Simulation summary

We ran DFT-r2SCAN on Hf2SnBiSb2 [Cm] and found that its theoretical band gap is 0.00 eV. When face-centered cubic Al (-3.6% uniaxial strain along [111]) is calculated with DFT-PBEsol, the theoretical band gap is 0.00 eV. Measurements on unstrained Al (Fm-3m) find a band gap of 0 eV (a metal, no gap). We ran vdW-DF-C09 on 15R-SiC [#160] (+1.6% biaxial strain in the (11-20) plane, other dimensions held) and found that its theoretical band gap is 1.76 eV. Measurements on unstrained SiC (15R, R3m) find a band gap of 3.0 eV (indirect). We ran DSH on PtTeI2 [P21/m] and found that its theoretical band gap is 1.13 eV. When Y2Zr2O7 [C2/m] is calculated with DD-RSH-CAM, the theoretical band gap is 7.56 eV. When ordered ZnS0.5Se0.5 [#115] (at 1.5 GPa) is calculated with DFT-HSE06, the theoretical band gap is 2.77 eV. When LaAg2HgSi [#107] is calculated with DFT-r2SCAN, the theoretical band gap is 0.00 eV. We ran HISS on Hf3Sn [Pm-3m] and found that its theoretical band gap is 0.00 eV. We ran PBEsol+U on CsLiMnTe2 [I-4m2] (-0.8% biaxial strain in the (001) plane) (remark: not the ground state) and found that its theoretical band gap is 1.57 eV. We ran PBEsol+DMFT on Ti2ZnSn [#12] and found that its theoretical band gap is 0.00 eV. When CsTlHfF6 [P312] is calculated with DFT (LDA), the theoretical band gap is 4.80 eV. We ran HSE06+D3(BJ) on SNF [#114] (at 2 GPa) and found that its theoretical band gap is 4.77 eV. We ran DFT-HSE06 on CuAgHgSnS4 [#82] and found that its theoretical band gap is 0.83 eV. We ran DFT-HSE06 on Ta2NbC2N [#8] and found that its theoretical band gap is 0.00 eV. When Ti2Pd2Au2InAl [#115] is calculated with DFT-HSE06, the theoretical band gap is 0.00 eV. When MgSe [#136] is calculated with MS2, the theoretical band gap is 3.35 eV. As measured, MgSe (zinc blende, F-43m) has a band gap of 4.05 eV (300 K).